formula	space group	case	theory	remark	EA [eV]	experimental value
Ba2MgBi2	Cmc21	(100) surface, 5.0 Å film	HSEsol	-	1.62	-
CdHg2SeTe2	Imm2	(100) surface, 6.8 Å film	DFT (r2SCAN)	-	4.28	-
GeO2 (germania)	Pnma	(100)-oriented surface, d_slab = 9.7 Å	PBEsol+D3	-	4.23	-
ReO3-type calcium hexafluorozirconate(001)	-	d_slab = 4.3 Å	DFT (LDA)	-	2.75	-
YScIn2N4(100)	I-4m2	d_slab = 9.4 Å	vdW-DF3-opt1	-	3.30	-
In2Ga3P4As	Cm	(010) surface, 8.0 Å film	hybrid DFT (HSE06)	-	3.77	-
thenardite-type cadmium orthosilicate(001)	-	d_slab = 8.9 Å	DFT (r2SCAN)	-	5.15	-
CdHg2S3	Imm2	(100) surface, 8.3 Å film	DFT (r2SCAN)	-	4.65	-
Sr3PbTe4(110)	P4/mmm	d_slab = 16.4 Å	hybrid DFT (HSE06)	-	2.93	-
AgZn2GaO4(100)	I-42m	d_slab = 7.2 Å	DFT (r2SCAN)	-	5.82	-
CaVAs2O8(100)	C2/m	d_slab = 4.0 Å	DFT (r2SCAN)	-	6.18	-
Li2InSbSe4(100)	I-4m2	d_slab = 11.1 Å	hybrid DFT (HSE06)	doubtful: this k-mesh is coarse for a metal	4.52	-
Ga2Al2N3P(11-20)	R3m	d_slab = 6.5 Å	DFT (r2SCAN)	-	3.64	-
PH4I	P4/nmm	free-standing 2D crystal, layer count 1	r²SCAN+D4	-	2.07	-
BiRhBr6	-	neutral vacancy on the Rh sublattice (V_Rh) in a sheet, periodic cell with 32 atoms	HSE03	-	6.83	-
HfSSe	C2/m	free-standing 2D crystal, 3L	DFT (r2SCAN)	-	5.12	-
Rb2CrCl4 (dirubidium tetrachlorochromate)	I4/mmm	(100)-oriented surface, d_slab = 5.0 Å	PBEsol+SOC	-	3.79	-
Sc3InN4	I4/mmm	(100) surface, 4.5 Å film	hybrid DFT (HSE06)	-	2.19	-
RbCrCl3(110)	C2/c	d_slab = 12.0 Å	hybrid DFT (HSE06)	not the ground state	1.97	-
In2AlP3(010)	Cm	d_slab = 18.3 Å	hybrid DFT (HSE06)	-	3.98	-
In5GaTeSe5	Cm	sheet, 2 layers	rVV10	doubtful	4.88	-
rhombohedral indium(III) oxide(11-20)	-	d_slab = 11.0 Å	PBEsol+D3	-	5.84	In2O3 (Ia-3): electron affinity = 4.5 eV
ScGaN2(10-10)	R-3m	d_slab = 3.6 Å	hybrid DFT (HSE06)	-	2.99	-
Cd4HgS3Te2(010)	Cm	d_slab = 6.5 Å	hybrid DFT (HSE06)	-	3.72	-
InSbTe3	Pnma	free-standing 2D crystal, 4L	r²SCAN+D3(BJ)	-	4.40	-
Cd4HgS4Te(100)	Imm2	d_slab = 8.5 Å	r²SCAN+rVV10	-	4.34	-
SrYCuS3(010)	P21/m	d_slab = 7.7 Å	HISS	-	2.57	-
SnFBr	P21/m	free-standing 2D crystal, 2L	hybrid DFT (HSE06)	-	1.78	-
CuAlSTe(010)	Cc	d_slab = 4.0 Å	HSE03	-	2.95	-
Li3CeSb2(10-10)	P-3m1	d_slab = 11.8 Å	hybrid DFT (HSE06)	-	3.57	-
Li2CdSiS4(100)	I-4	d_slab = 5.6 Å	hybrid DFT (HSE06)	-	2.62	-
Na5HCl4(100)	I4/mmm	d_slab = 5.9 Å	DFT (PBEsol)	-	1.85	-